At the r2SCAN+rVV10 level, the band of the bend of OH bonded to two Zn (mixed with the bend of OH bonded to Ga; the higher in wavenumber of 2 such; one mode per cell) at the reacting site after the step O-H* + AlMe3 → O-AlMe2* + CH4 on OH-terminated amorphous InGaZnO4 (6.9 OH nm⁻²) (1.2 nm² supercell) (remark: one small patch, and a learned potential made the glass; the product may have lower forms) shows a fraction of the band's vibrational character from the assigned motion of 51 %. At the r2SCAN+rVV10 level, the band of the bend of OH bonded to Si (the 2nd highest in wavenumber of 3 such; one mode per cell) at the reacting site before the step Mg-O-H* + HfCl4 → Mg-O-HfCl3* + HCl (earlier: MgCp2 binds at O-H and loses Cp as CpH, then H2O replaces the grafted group's Cp with OH, releasing CpH) on α-cristobalite SiO2(101) with 4.9 single silanols per nm² (1.6 nm² cell) (remark: other bonds also changed, which the equation doesn't show) shows a fraction of the band's vibrational character from the assigned motion of 78 %. At the r2SCAN+rVV10 level, the band of the rock of NH2 bonded to Si (one mode per cell) at the reacting site before the step N-HfCl3* + N2H4 → N-HfCl2(NHNH2)* + HCl (earlier: HfCl4 binds at N-H and loses Cl as HCl) on β-Si3N4(0001) with NH2 and NH coverages of 6.0 and 6.0 nm⁻² (1.5 nm² supercell) (remark: less sure, as it couples to atoms that were held) shows a fraction of the band's vibrational character from the assigned motion of 60 %.